{"compound": "LaIrSn2", "space_group": "Cmcm", "method": "r²SCAN", "formation energy [eV/atom]": -0.77}
{"compound": "Mn3GeS7", "space_group": "P1", "method": "r2SCAN+rVV10", "formation energy [eV/atom]": -0.64}
{"compound": "Ca2Au2Sn", "space_group": "P4/mbm", "method": "r²SCAN", "formation energy [eV/atom]": -0.78}
{"compound": "C8H10CdCl2N4", "space_group": "Pc", "method": "r2SCAN+rVV10", "formation energy [eV/atom]": -0.21}
{"compound": "YNiZn3", "space_group": "P2_1/m", "method": "r²SCAN", "formation energy [eV/atom]": -0.32}
{"compound": "Tutton salt Rb2Cu(SO4)2·6H2O", "method": "r²SCAN", "formation energy [eV/atom]": -1.32}
{"compound": "Ca2CuNSe", "space_group": "P4/mmm", "method": "r²SCAN", "formation energy [eV/atom]": -1.24}
{"compound": "disodium hexafluoroiridate", "space_group": "P4_2/mnm", "method": "r²SCAN", "formation energy [eV/atom]": -2.35}
{"compound": "AgGa2S4", "space_group": "P-42m", "method": "r²SCAN", "formation energy [eV/atom]": -0.55}
{"compound": "Pd5PtCu4", "space_group": "P4/mmm", "method": "r²SCAN", "formation energy [eV/atom]": -0.09}
{"compound": "PbGa2NpCl8", "space_group": "P2/m", "method": "r2SCAN+rVV10", "formation energy [eV/atom]": -1.49}
{"compound": "GdCdSbO", "space_group": "P4/nmm", "method": "r²SCAN", "formation energy [eV/atom]": -1.78}